First-principles data

1. Y2Ni4CuAs3 (P-4m2), neutral As vacancy (4-fold site), 30-atom cell: DFT-r2SCAN mean radial shift ⟨Δr⟩ of the defect's first neighbours (negative if inward) -0.043 angstrom, maximum atomic displacement in the host lattice 0.070 angstrom
2. ScAl5N6 (P-4m2, tetragonal), neutral scandium monovacancy, cell size N_atoms = 48: DFT-r2SCAN mean radial shift ⟨Δr⟩ of the defect's first neighbours (negative if inward) 0.329 angstrom, maximum atomic displacement in the host lattice 0.339 angstrom
3. Li3SbNi2O6 (C2/m, monoclinic), neutral nickel monovacancy, cell size N_atoms = 36: DFT-r2SCAN mean radial shift ⟨Δr⟩ of the defect's first neighbours (negative if inward) 0.163 angstrom, maximum atomic displacement in the host lattice 0.256 angstrom
4. CsHSe (P-1, triclinic), neutral selenium monovacancy, cell size N_atoms = 36: DFT-PBEsol mean radial shift ⟨Δr⟩ of the defect's first neighbours (negative if inward) -1.589 angstrom, maximum atomic displacement in the host lattice 1.594 angstrom
5. ordered AgGa0.5Al0.5Se2 (I-4, tetragonal), neutral aluminum monovacancy, cell size N_atoms = 32: DFT-r2SCAN mean radial shift ⟨Δr⟩ of the defect's first neighbours (negative if inward) -0.092 angstrom, maximum atomic displacement in the host lattice 0.248 angstrom
6. ZrAg3S4 (P-43m), neutral Ag vacancy, 32-atom cell: DFT-r2SCAN mean radial shift ⟨Δr⟩ of the defect's first neighbours (negative if inward) 0.192 angstrom, maximum atomic displacement in the host lattice 0.254 angstrom
7. In5As2Sb3 (C2/m), neutral Sb vacancy (site 1 of 2), 30-atom cell: DFT-PBEsol mean radial shift ⟨Δr⟩ of the defect's first neighbours (negative if inward) 0.096 angstrom, maximum atomic displacement in the host lattice 0.108 angstrom
8. Y2CSe (P6_3/mmc, hexagonal), neutral carbon monovacancy, cell size N_atoms = 32: DFT-r2SCAN mean radial shift ⟨Δr⟩ of the defect's first neighbours (negative if inward) 0.111 angstrom, maximum atomic displacement in the host lattice 0.114 angstrom
9. LiFePb2O6 (R3, rhombohedral), neutral oxygen monovacancy (next to 1 Fe and 1 Li), cell size N_atoms = 40: DFT-r2SCAN mean radial shift ⟨Δr⟩ of the defect's first neighbours (negative if inward) 0.218 angstrom, maximum atomic displacement in the host lattice 0.353 angstrom
10. ordered LaIn0.2Al0.8 (P4/mmm, tetragonal), neutral aluminum monovacancy (site 2 of 2), cell size N_atoms = 40: DFT-r2SCAN mean radial shift ⟨Δr⟩ of the defect's first neighbours (negative if inward) -0.086 angstrom, maximum atomic displacement in the host lattice 0.228 angstrom
11. Hf5CuSb3 (P6_3/mcm, hexagonal), neutral hafnium on the antimony site, cell size N_atoms = 36: DFT-r2SCAN mean radial shift ⟨Δr⟩ of the defect's first neighbours (negative if inward) 0.022 angstrom, maximum atomic displacement in the host lattice 0.179 angstrom
12. YPt2Pd (P4/mmm, tetragonal), neutral yttrium monovacancy, cell size N_atoms = 32: DFT-r2SCAN mean radial shift ⟨Δr⟩ of the defect's first neighbours (negative if inward) -0.089 angstrom, maximum atomic displacement in the host lattice 0.104 angstrom
13. CuN3C3H4Cl (P-1, triclinic), neutral copper on the carbon site (site 1 of 3), cell size N_atoms = 24: rVV10 (remark: doubtful: the result may have an error that comes from the set-up or the analysis) mean radial shift ⟨Δr⟩ of the defect's first neighbours (negative if inward) 0.712 angstrom
14. Cr4SnSe8 (F-43m, cubic), neutral tin on the selenium site (3-fold site), cell size N_atoms = 26: DFT-PBEsol mean radial shift ⟨Δr⟩ of the defect's first neighbours (negative if inward) -0.072 angstrom, maximum atomic displacement in the host lattice 0.127 angstrom
15. ordered Sn0.125Ge0.625Si0.25 (Amm2, orthorhombic), neutral germanium monovacancy (site 3 of 4), cell size N_atoms = 32: DFT-r2SCAN (remark: doubtful: a label or description may not fit the structure that was computed) mean radial shift ⟨Δr⟩ of the defect's first neighbours (negative if inward) -0.598 angstrom, maximum atomic displacement in the host lattice 2.220 angstrom
16. Rb2CaAgF6 (P4/mmm, tetragonal), neutral fluorine monovacancy (next to 2 Ca), cell size N_atoms = 30: DFT-PBEsol mean radial shift ⟨Δr⟩ of the defect's first neighbours (negative if inward) 0.117 angstrom, maximum atomic displacement in the host lattice 0.588 angstrom
17. CaAg2SnS4 (I-42m), neutral Ag vacancy, 32-atom cell: DFT-r2SCAN mean radial shift ⟨Δr⟩ of the defect's first neighbours (negative if inward) -0.186 angstrom, maximum atomic displacement in the host lattice 0.299 angstrom
18. TiNbCAs (P6_3mc, hexagonal), neutral niobium monovacancy, cell size N_atoms = 32: DFT-r2SCAN mean radial shift ⟨Δr⟩ of the defect's first neighbours (negative if inward) 0.084 angstrom, maximum atomic displacement in the host lattice 0.096 angstrom
19. HfRhSi (Pnma, orthorhombic), neutral rhodium monovacancy, cell size N_atoms = 24: DFT-r2SCAN mean radial shift ⟨Δr⟩ of the defect's first neighbours (negative if inward) -0.079 angstrom, maximum atomic displacement in the host lattice 0.116 angstrom
20. In4PAs3 (Pmn21), neutral As vacancy (site 1 of 3), 32-atom cell: DFT-r2SCAN mean radial shift ⟨Δr⟩ of the defect's first neighbours (negative if inward) -0.279 angstrom, maximum atomic displacement in the host lattice 0.679 angstrom
21. MgY3Sc3Se8 (R-3m, rhombohedral), neutral selenium monovacancy (5-fold site), cell size N_atoms = 30: DFT-r2SCAN mean radial shift ⟨Δr⟩ of the defect's first neighbours (negative if inward) -0.069 angstrom, maximum atomic displacement in the host lattice 0.583 angstrom
22. Sr2Zn4Ga3Ge (C222, orthorhombic), neutral germanium on the gallium site (4-fold site), cell size N_atoms = 30: DFT-r2SCAN mean radial shift ⟨Δr⟩ of the defect's first neighbours (negative if inward) 0.000 angstrom, maximum atomic displacement in the host lattice 0.076 angstrom
23. IrRhIn2 (P4/mmm), neutral Rh vacancy, 32-atom cell: DFT-r2SCAN mean radial shift ⟨Δr⟩ of the defect's first neighbours (negative if inward) -0.027 angstrom, maximum atomic displacement in the host lattice 0.059 angstrom
24. YMn4Al8 (I4/mmm, tetragonal), neutral yttrium on the aluminum site (12-fold site), cell size N_atoms = 26: DFT-r2SCAN mean radial shift ⟨Δr⟩ of the defect's first neighbours (negative if inward) 0.101 angstrom, maximum atomic displacement in the host lattice 0.194 angstrom
25. CsRbAg2HfSe4 (P2, monoclinic), neutral cesium monovacancy, cell size N_atoms = 36: DFT-r2SCAN mean radial shift ⟨Δr⟩ of the defect's first neighbours (negative if inward) -0.068 angstrom, maximum atomic displacement in the host lattice 0.450 angstrom
26. MoRu2Ni (P4/mmm, tetragonal), neutral molybdenum on the nickel site, cell size N_atoms = 32: DFT-r2SCAN mean radial shift ⟨Δr⟩ of the defect's first neighbours (negative if inward) 0.042 angstrom, maximum atomic displacement in the host lattice 0.045 angstrom
27. Mn2Pt9Sn (P4/mmm, tetragonal), neutral platinum monovacancy (site 2 of 4), cell size N_atoms = 24: DFT-r2SCAN mean radial shift ⟨Δr⟩ of the defect's first neighbours (negative if inward) -0.033 angstrom, maximum atomic displacement in the host lattice 0.088 angstrom
28. ordered GaP0.8Sb0.2 (Cm, monoclinic), neutral antimony on the gallium site (site 4 of 5), cell size N_atoms = 30: DFT-r2SCAN mean radial shift ⟨Δr⟩ of the defect's first neighbours (negative if inward) 0.230 angstrom, maximum atomic displacement in the host lattice 0.369 angstrom
29. V2ZnN (P6_3/mmc, hexagonal), neutral nitrogen on the zinc site, cell size N_atoms = 32: DFT-r2SCAN mean radial shift ⟨Δr⟩ of the defect's first neighbours (negative if inward) -0.020 angstrom, maximum atomic displacement in the host lattice 0.090 angstrom
30. Mg2Sc3Ag3 (C2/m, monoclinic), neutral scandium monovacancy (next to 8 Ag and 6 Sc), cell size N_atoms = 32: DFT-r2SCAN mean radial shift ⟨Δr⟩ of the defect's first neighbours (negative if inward) 0.038 angstrom, maximum atomic displacement in the host lattice 0.756 angstrom
31. Ti2WCu (P4/mmm, tetragonal), neutral tungsten on the titanium site, cell size N_atoms = 32: DFT-r2SCAN mean radial shift ⟨Δr⟩ of the defect's first neighbours (negative if inward) -0.008 angstrom, maximum atomic displacement in the host lattice 0.035 angstrom
32. Hf2FePtSb2 (I-42d), neutral Fe-on-Sb antisite, 24-atom cell: DFT-r2SCAN (remark: doubtful) mean radial shift ⟨Δr⟩ of the defect's first neighbours (negative if inward) -0.058 angstrom, maximum atomic displacement in the host lattice 0.079 angstrom